DFT results

With rev-vdW-DF2, we obtain for rhombohedral BiAlO3 (R3c, rhombohedral) a D_calc of 8.44 g/cm^3 and a formation energy ΔEcp relative to the most competing phases of 25 meV/atom. As measured, it has a density of 8.201 g/cm³ (perovskite, from unit-cell volume).
With DFT (r2SCAN), we obtain for an isolated O solute atom in Hf2BN (Cmcm, orthorhombic) a heat of solution of oxygen on the nitrogen sublattice of -4.54 eV, an E_sol(O_N) at the solubility limit of 1.08 eV and a misfit volume of substitutional oxygen on the nitrogen sublattice of 0.6 Å3.
Calculations on Cu2CdO3 (Pmmn, orthorhombic) with DFT (r2SCAN) yield a maximum atomic magnetic moment μ_max of 0.53 μ_B, a saturation magnetization of 0.00 T and a min(E_non-FM) − EFM of -115 meV per magnetic atom.
Calculations on a (11-3) slab of HfNi3Si2 (C2/m, monoclinic) with DFT (r2SCAN) (remark: on (11−3), S nearest to Hf, H to Ni) yield an Ea(H2S* dissociation, r2SCAN) of 0.11 eV and a r2SCAN transition-state energy for H2S dissociation of -0.87 eV.
Calculations on Ba8Sr7WO4(O2)14 (P1, triclinic) with DFT (r2SCAN) yield a formation energy per atom of -2.1 eV per atom.
With DFT (r2SCAN), we obtain for Ga2V4O9 (P-3c1, trigonal) an atomic volume of 10 Å³ per atom.
With DFT (r2SCAN), we obtain for ordered Sr0.875Ca0.125RhTeO6 (C2, monoclinic) a shear modulus G of 47 GPa and a Young's modulus of 123 GPa.
With DFT (r2SCAN), we obtain for the neutral Ti vacancy in brannerite-type CeTi2O6 (μ_Ti at the Ti-rich limit) a defect formation enthalpy ΔHf of 13.7 eV.